Calculated properties

Compound  Symmetry  Method  Enthalpy of formation [eV per atom]
Bi2RhCoHf2  Pm  r2SCAN  -0.52
MoCrNi2  P4/mmm  r2SCAN  0.07